Crystal, System, Functional, Remark, Quadrupole coupling C_Q of ⁷¹Ga [MHz], Field-gradient asymmetry η
amorphous In-Ga oxide (In:Ga = 1:5), "Ga atom (bonded to 4 O; 3.48 Å from the defect) at interstitial H (charge -1; as H on metal; nearest metals Ga at 1.5 Å, In at 2.5 Å, Ga at 2.8 Å, Ga at 2.9 Å and Ga at 3.2 Å)", r2SCAN meta-GGA, such values missed their lab check; a learned potential made the glass; usually not the lowest form at this charge, 11.7, 0.27
amorphous gallium-zinc oxide (5:1 Ga:Zn), "Ga atom (bonded to 4 O; 2.84 Å from the defect) at an O vacancy holding two H (charge +2; as one H on metal and a hydroxyl; the missing O was bonded to 3 Ga; nearest metals Ga at 1.6 Å, Ga at 2.6 Å, Ga at 3.0 Å, Ga at 3.3 Å and Ga at 3.3 Å)", r2SCAN meta-GGA, such values missed their lab check; a learned potential made the glass, -19.3, 0.63